Simulation summary

With DFT (r2SCAN), we obtain for a Ti_Al center in Al12W (Im-3) (2.08% Ti substitution) an a-axis length of 7.543 Å, an average of the 11 shortest interatomic distances from the doping site of 2.814 Å and a relative variation of the volume per atom of 0.173 %.

With DFT (r2SCAN), we obtain for ordered In0.25Al0.75Sb (I-42m) an a-axis length of 6.268 Å and a c-axis length of 12.52 Å.

Calculations on Ga substituting for Zn in CdZnTe2 (R3m) (under -3% of biaxial strain in the (0001) plane ({111} on the underlying cubic axes), 1 in 7) with DFT (PBEsol) yield an a-axis length of 4.289 Å, a c-axis length of 22.65 Å, an average of the 4 shortest interatomic distances from the doping site of 2.706 Å and a relative variation of the volume per atom of 1.108 %.

Calculations on a Sc_Sn center in 2H-tin(IV) sulfide (1 in every 9 substituted) with r2SCAN+D3(BJ) yield an a-axis length of 3.681 Å, a c-axis length of 5.736 Å, an average of the 6 shortest interatomic distances from the doping site of 2.589 Å and a relative variation of the volume per atom of -2.518 %.